Calculations on gaseous W(CH3O)2Br3 with ωB97M-V//ωB97X-D3(BJ) yield a ground-state spin multiplicity of 2.

Calculations on gaseous Co(NH2)(iPr-amd)⁻ (anion of: amido(N,N'-diisopropylacetamidinato)cobalt) with ωB97M-V//ωB97X-D3(BJ) yield a spin multiplicity of the ground state of 3.